Calculated properties

## amorphous InGaZnO_x (In/Ga/Zn molar ratio 4/2/3), H atom (neighbours In at 2.01 Å (which has 5 O), In at 2.18 Å (5 O); nearest O at 1.86 and 2.15 Å) with the most spin in its sphere at interstitial H (charge 0; as H on metal; nearest metals In at 2.0 Å, In at 2.2 Å, Ga at 2.3 Å, In at 2.5 Å and In at 3.3 Å)
HSE06 on r2SCAN geometries results
remark: a learned potential made the glass; this form is never the stable one in HSE06
s-projected atomic spin population (PAW sphere): 0.248 electrons